| formula | case | theory | remark | ΔE of the final state (reference: passivated site alone at q = 0 and free H2O) [eV] |
|---|---|---|---|---|
| SiO2 on Si0.75Ge0.25(001) strained to Si | Si dangling bond (backed by two Si and one Ge, a model of the Pb1 centre) near the interface, 1.0 Å into the Si0.75Ge0.25 from interface 1, total charge 0, reaction: Si-H + H2O → Si-OH + H2 | RPBE | one path at one site in one model; the products have a lower arrangement; not checked against measurements | 1.14 |
| a Ga dangling bond (backed by three N) near the interface of SiO2 on the polar faces of GaN | 0.7 Å into the GaN from interface 1, the Ga face, (0001), of GaN against SiO2, total charge 0, reaction: Ga-H + H2O → Ga-OH + H2 | HSE06 | one path at one site in one model; an end point may not be fully relaxed; the path dips below its end; not checked against measurements | 0.69 |
| trivalent Si center back-bonded to two N atoms and one O atom near the Si(001)/Si2N2O interface | 3.4 Å into the amorphous Si2N2O from interface 2, total charge 0, reaction: Si-F + H2O → Si-OH + HF | RPBE | one path at one site in one model; the end differs between HSE06 and r2SCAN; not checked against measurements | 2.62 |